Calculated properties

1. Zr₂SbP in P6₃/mmc, hexagonal: PET-OMAD-S (machine-learned potential) formation energy -1.2 eV/atom
2. Mg₃Hg₂Se₅ in I4̄m2, tetragonal: HSE06 formation energy -1.0 eV/atom
3. ZnAl2SnN4 in I-4: HSE06 (remark: doubtful: it includes the strain energy of another functional's geometry) formation energy -0.7 eV/atom
4. LaCuSeTe in R3̄m, rhombohedral: r²SCAN formation energy -1.3 eV/atom
5. TaRuAgNi in Pmmm, orthorhombic: SCAN (remark: doubtful: it includes the strain energy of another functional's geometry) formation energy 0.0 eV/atom
6. Y₄Zr₂C₅N in Cm, monoclinic: r²SCAN formation energy -0.7 eV/atom
7. Ti4InSnC2 in P-6m2: LDA (remark: doubtful: it includes the strain energy of another functional's geometry) formation energy -0.8 eV/atom
8. GaAlP₂ in R3m, rhombohedral: PBEsol+D3(BJ) formation energy -0.4 eV/atom
9. Mg₉InSi₂ in P4/mmm, tetragonal: GGA-PBEsol formation energy 0.0 eV/atom
10. ScAu₂Ga in Fm3̄m, cubic: GGA-PBEsol formation energy -0.6 eV/atom
11. FeCo2Pt in P4/mmm: LDA formation energy -0.1 eV/atom
12. MgBi₂Te₄ in R3̄m, rhombohedral: r2SCAN+D3(BJ) formation energy -0.5 eV/atom
13. GeSi₃C₃Sn in Pm, monoclinic: GGA-PBEsol formation energy 0.3 eV/atom
14. AgInSiTe4 in I-4: mBEEF formation energy -0.3 eV/atom
15. Ba₃FeBi₂O₉ in P3̄m1, trigonal: r²SCAN formation energy -2.1 eV/atom
16. NiWP₂ in P6₃/mmc, hexagonal: r²SCAN formation energy -0.5 eV/atom
17. MgGeN2 in R-3m: PET-OMat-S+D3(BJ) (machine-learned potential) formation energy -0.6 eV/atom
18. Hf₃V₂In in Cmmm, orthorhombic: MACE-MPA-0 (machine-learned potential) formation energy 0.0 eV/atom
19. CaLa2Cu in R-3m: HSE06 formation energy 0.1 eV/atom
20. TaTiW₂ in Imm2, orthorhombic: HSE06 (remark: doubtful: it includes the strain energy of another functional's geometry) formation energy 0.0 eV/atom
21. Cs₂ZnH₄ in I4/mmm, tetragonal: WC formation energy -0.3 eV/atom
22. MnCo2Pt in P4/mmm: GGA-PBEsol formation energy -0.1 eV/atom
23. Cs₃Rb₃Au₂Br₄ in C2/m, monoclinic: MS2 (remark: doubtful: it includes the strain energy of another functional's geometry) formation energy -1.3 eV/atom
24. PoAlGaO₄ in I4̄m2, tetragonal: r²SCAN formation energy -1.9 eV/atom
25. TiNbMo₃ in R3m, rhombohedral: HSE06 formation energy -0.1 eV/atom
26. InGa2Al3P6 in P3m1: LDA (remark: doubtful: it includes the strain energy of another functional's geometry) formation energy -0.4 eV/atom
27. BaPd₂Sb in R3̄m, rhombohedral: revTPSS formation energy -0.7 eV/atom
28. Mn₂PdGe in P4/mmm, tetragonal: r2SCAN+rVV10 formation energy -0.3 eV/atom
29. Mg₃WP₃ in Cmcm, orthorhombic: r2SCAN+rVV10 (remark: doubtful: it includes the strain energy of another functional's geometry) formation energy -0.2 eV/atom
30. ZrSn2SSe5 in P3m1: r2SCAN+rVV10 formation energy -0.9 eV/atom
31. NbMo₅W₂ in P4̄m2, tetragonal: HSE06 formation energy 0.1 eV/atom
32. Cs₂GaCl₅ in I4mm, tetragonal: BLYP formation energy -1.7 eV/atom